DFT results

| compound | case | method | remark | result |
|---|---|---|---|---|
| pristine W(110) | reaction benzotriazole → C6H4N3* + H* (by C-H scission), 1.13 nm² cell, gas at 10 Pa | transition-state theory on optB88-vdW//r2SCAN+rVV10 | r2SCAN+rVV10 missed its lab check on sticking probabilities; with estimated vibrations | Arrhenius E_a of the reaction from the adsorbed state at 250 °C 0.65 eV; log k (base 10, k in s⁻¹) for the surface reaction from the adsorbed state at 250 °C 7.0; log10 k_r (reverse reaction, k_r in s⁻¹) at 250 °C 3.1; log10 γ (γ = reaction probability per collision) at 250 °C 0.0 |
| amorphous WO3 slab with a surface OH density of 4.1 per nm², modeling the native oxide on tungsten | reaction RuO4 → RuO4 (which only trades O with the surface, and is left with no bond to it), 1.46 nm² cell, gas at 10 Pa | transition-state theory on ωB97M-V//r2SCAN+rVV10 | r2SCAN+rVV10 missed its lab check on sticking probabilities; its electronic state is in doubt; one patch of a glass that a learned potential made; the saddle covers only part of the step; the saddle may be that of another motion | Arrhenius E_a of the reaction from the adsorbed state at 250 °C 1.44 eV; log k (base 10, k in s⁻¹) for the surface reaction from the adsorbed state at 250 °C -2.3; log10 of the gross forward rate per site in s⁻¹ at 250 °C, not corrected for the reverse reaction -8.6 |
| amorphous SiO2 with 4.1×10¹⁴ OH/cm² | reaction O-H* + AlMe2(OiPr) → O-AlMe2* + iPrOH (AlMe2(OiPr) = isopropoxodimethylaluminium) at a full inhibitor layer of acetic acid (bound by AcOH + OH* → C2H3O2* + H2O; 3.4 per nm²), 1.45 nm² cell, gas at 10 Pa | transition-state theory on r2SCAN+rVV10 | not checked against measurements; one patch of a glass that a learned potential made; the slab has a lower form; with estimated vibrations | Arrhenius E_a of the reaction from the adsorbed state at 250 °C 0.92 eV; log10 A (s⁻¹), reaction from the adsorbed state, 250 °C 13.1; log k (base 10, k in s⁻¹) for the surface reaction from the adsorbed state at 250 °C 4.2; log10 k_r (reverse reaction, k_r in s⁻¹) at 250 °C 5.6; Arrhenius desorption energy E_des of the gaseous product, T = 250 °C 0.43 eV; log10 of the product desorption prefactor in s⁻¹ (250 °C) 17.0 |
| bare Cu(111) | reaction HfCl4 → HfCl3* + Cl* at a full inhibitor layer of acetylacetone (enol) (bound by Hacac → C5H7O2* + ½ H2; 2.7 per nm²), 1.48 nm² cell, gas at 10 Pa | transition-state theory on rev-vdW-DF2//r2SCAN+rVV10 | not checked against measurements; the inhibitors move aside, over an unknown barrier; with estimated vibrations | Arrhenius E_a of the reaction from the adsorbed state at 250 °C 0.26 eV; log k (base 10, k in s⁻¹) for the surface reaction from the adsorbed state at 250 °C 10.6; log10 k_r (reverse reaction, k_r in s⁻¹) at 250 °C 5.0; log10 γ (γ = reaction probability per collision) at 250 °C 0.0 |
| Cu2O(100) with 5.6 bridging OH per nm² (a model of copper's native oxide) | reaction Ru(chd)(CO)3 → Ru(chd)(CO)2* + CO (Ru(chd)(CO)3 = tricarbonyl(1,3-cyclohexadiene)ruthenium), 1.43 nm² cell, gas at 10 Pa | transition-state theory on r2SCAN+rVV10 | this method missed its lab check on sticking probabilities | Arrhenius E_a of the reaction from the adsorbed state at 250 °C 1.02 eV; log10 A (s⁻¹), reaction from the adsorbed state, 250 °C 12.1; log k (base 10, k in s⁻¹) for the surface reaction from the adsorbed state at 250 °C 2.3; log10 k_r (reverse reaction, k_r in s⁻¹) at 250 °C 9.0; log10 γ (γ = reaction probability per collision) at 250 °C -9.4 |
| amorphous Al2O3 with 7.2×10¹⁴ OH/cm² | reaction Ru(tmm)(CO)3 → Ru(tmm)(CO)2* + CO (Ru(tmm)(CO)3 = tricarbonyl(trimethylenemethane)ruthenium) at a full inhibitor layer of aniline (bound by aniline + OH* → C6H6N* + H2O; 4.5 per nm²), 1.11 nm² cell, gas at 10 Pa | transition-state theory on rev-vdW-DF2//r2SCAN+rVV10 | not checked against measurements; a surface atom is drawn up, over an unknown barrier; from a constrained structure, not a true saddle; one patch of a glass that a learned potential made; the slab has a lower form; with estimated vibrations | Arrhenius E_a of the reaction from the adsorbed state at 250 °C 6.58 eV; log k (base 10, k in s⁻¹) for the surface reaction from the adsorbed state at 250 °C -50.0; log10 γ (γ = reaction probability per collision) at 250 °C -64.6 |
| bare Mo(110) | reaction C6H9* + H2 → hexyne + H* at a full inhibitor layer of 3-hexyne (bound by hexyne → C6H9* + ½ H2; 3.3 per nm²), 1.54 nm² cell, gas at 10 Pa | transition-state theory on r2SCAN+rVV10 | this method missed its lab check on layers' densities and losses; a lower path may exist; the reference surface relaxed to a lower form; the saddle covers only part of the step; the saddle may be that of another motion; the top comes before the co-reactant splits | Arrhenius E_a of the reaction from the adsorbed state at 250 °C 0.70 eV; log10 A (s⁻¹), reaction from the adsorbed state, 250 °C 13.5; log k (base 10, k in s⁻¹) for the surface reaction from the adsorbed state at 250 °C 6.7; log10 k_r (reverse reaction, k_r in s⁻¹) at 250 °C -1.0; log10 γ (γ = reaction probability per collision) at 250 °C -14.6 |
| amorphous Si3N4, surface groups: 4.3 NH2/nm² + 4.3 NH/nm² | reaction N-H* + HfCl4 → N-HfCl3* + HCl at a full inhibitor layer of benzenethiol (bound by PhSH + NH2* → C6H5S* + NH3; 3.4 per nm²), less one molecule per cell,, 1.16 nm² cell, gas at 10 Pa | transition-state theory on ωB97M-V//r2SCAN+rVV10 | not checked against measurements; its edge-sharing tetrahedra may be unusually reactive; one patch of a glass that a learned potential made; the slab has a lower form; with estimated vibrations | Arrhenius E_a of the reaction from the adsorbed state at 250 °C 1.56 eV; log k (base 10, k in s⁻¹) for the surface reaction from the adsorbed state at 250 °C -1.9; log10 k_r (reverse reaction, k_r in s⁻¹) at 250 °C 6.8; Arrhenius desorption energy E_des of the gaseous product, T = 250 °C 0.40 eV; 250 °C desorption rate constant of the gaseous product, as log10(k/s⁻¹) 11.9; log10 γ (γ = reaction probability per collision) at 250 °C -6.2 |
| amorphous HfO2 with 6.7 OH per nm² | reaction O-H* + Hf(NMe2)4 → O-Hf(NMe2)3* + HNMe2 (Hf(NMe2)4 = tetrakis(dimethylamido)hafnium) at a full inhibitor layer of pyrrole (bound by pyrrole + OH* → C4H4N* + H2O; 3.3 per nm²), 1.19 nm² cell, gas at 10 Pa | transition-state theory on ωB97M-V//r2SCAN+rVV10 | not checked against measurements; an unconfirmed saddle; one patch of a glass that a learned potential made; with estimated vibrations | Arrhenius E_a of the reaction from the adsorbed state at 250 °C 0.74 eV; log k (base 10, k in s⁻¹) for the surface reaction from the adsorbed state at 250 °C 0.6; log10 k_r (reverse reaction, k_r in s⁻¹) at 250 °C 10.0; log10 γ (γ = reaction probability per collision) at 250 °C -8.7 |
| hydroxylated m-ZrO2(-111) slab carrying 4.5 bridging OH per nm² | reaction [C4H10O3P]H* + Ru(EtCp)2 → [C4H10O3P]Ru(EtCp)* + EtCpH (Ru(EtCp)2 = bis(ethylcyclopentadienyl)ruthenium) at a full inhibitor layer of butylphosphonic acid (bound by BuPO3H2 + OH* → PC4H10O3* + H2O; 4.5 per nm²), less one molecule per cell,, 1.33 nm² cell, gas at 10 Pa | transition-state theory on optB88-vdW//r2SCAN+rVV10 | not checked against measurements; from a constrained structure, not a true saddle; the reference layer relaxed to a lower form; with estimated vibrations | Arrhenius E_a of the reaction from the adsorbed state at 250 °C 2.78 eV; log k (base 10, k in s⁻¹) for the surface reaction from the adsorbed state at 250 °C -14.3; log10 k_r (reverse reaction, k_r in s⁻¹) at 250 °C 2.5; log10 γ (γ = reaction probability per collision) at 250 °C -21.1 |
| pristine Ru(0001) | reaction Hf(NMe2)4 → C8H23HfN4* + H* (by C-H scission; Hf(NMe2)4 = tetrakis(dimethylamido)hafnium) at a full inhibitor layer of pyridine (bound by pyridine → pyridine*; 2.5 per nm²), less one molecule per cell,, 1.57 nm² cell, gas at 10 Pa | transition-state theory on rev-vdW-DF2//r2SCAN+rVV10 | not checked against measurements; other bonds change too; the inhibitors move aside, over an unknown barrier; with estimated vibrations | Arrhenius E_a of the reaction from the adsorbed state at 250 °C 0.09 eV; log k (base 10, k in s⁻¹) for the surface reaction from the adsorbed state at 250 °C 7.8; log10 k_r (reverse reaction, k_r in s⁻¹) at 250 °C 8.5; log10 γ (γ = reaction probability per collision) at 250 °C -2.8 |
| clean TiN(100) surface | reaction HfCl4 → HfCl3* + Cl* at a full inhibitor layer of acetylacetone (enol) (bound by Hacac → C5H7O2* + ½ H2; 3.4 per nm²), 1.78 nm² cell, gas at 10 Pa | transition-state theory on optB88-vdW//r2SCAN+rVV10 | not checked against measurements; from a constrained structure, not a true saddle; with estimated vibrations | Arrhenius E_a of the reaction from the adsorbed state at 250 °C 0.88 eV; log k (base 10, k in s⁻¹) for the surface reaction from the adsorbed state at 250 °C 3.1; log10 k_r (reverse reaction, k_r in s⁻¹) at 250 °C 9.5; log10 of the gross forward rate per site in s⁻¹ at 250 °C, not corrected for the reverse reaction -5.5 |
| wurtzite CoO(0001) with 5.7 bridging OH per nm² (a model of cobalt's native oxide) | reaction O-H* + Hf(NEtMe)4 → O-Hf(NEtMe)3* + HNEtMe (Hf(NEtMe)4 = tetrakis(ethylmethylamido)hafnium), 1.40 nm² cell, gas at 10 Pa | transition-state theory on HSE06-D3(BJ)//r2SCAN+rVV10 | r2SCAN+rVV10 missed its lab check on sticking probabilities; includes a rearrangement of the surface | Arrhenius E_a of the reaction from the adsorbed state at 250 °C 0.08 eV; log k (base 10, k in s⁻¹) for the surface reaction from the adsorbed state at 250 °C 12.8 |
| amorphous Ta2O5 with 4.7×10¹⁴ OH/cm² | reaction Ru(tmm)(CO)3 → Ru(tmm)(CO)2* + CO (Ru(tmm)(CO)3 = tricarbonyl(trimethylenemethane)ruthenium) at a full inhibitor layer of trimethoxy(propyl)silane (bound by Si(nPr)(OMe)3 + H* → SiC5H13O2* + CH4O; 1.6 per nm²), 1.27 nm² cell, gas at 10 Pa | transition-state theory on optB88-vdW//r2SCAN+rVV10 | not checked against measurements; an unconfirmed saddle; one patch of a glass that a learned potential made; the slab has a lower form; with estimated vibrations | Arrhenius E_a of the reaction from the adsorbed state at 250 °C 1.59 eV; log k (base 10, k in s⁻¹) for the surface reaction from the adsorbed state at 250 °C -2.5; log10 k_r (reverse reaction, k_r in s⁻¹) at 250 °C 8.2; log10 γ (γ = reaction probability per collision) at 250 °C -12.6 |
| amorphous TiO2 with 4.1×10¹⁴ OH/cm² | reaction O-H* + HfCl4 → O-HfCl3* + HCl at a full inhibitor layer of trimethoxy(propyl)silane (bound by Si(nPr)(OMe)3 + H* → SiC5H13O2* + CH4O; 2.0 per nm²), 1.46 nm² cell, gas at 10 Pa | transition-state theory on optB88-vdW//r2SCAN+rVV10 | not checked against measurements; from a constrained structure, not a true saddle; one patch of a glass that a learned potential made; the rate leaves out the wait in a deeper state, so may be far too fast; the top may be a constrained point on the way into the layer; with estimated vibrations | Arrhenius E_a of the reaction from the adsorbed state at 250 °C 0.91 eV; log k (base 10, k in s⁻¹) for the surface reaction from the adsorbed state at 250 °C 4.7; log10 γ (γ = reaction probability per collision) at 250 °C -0.6 |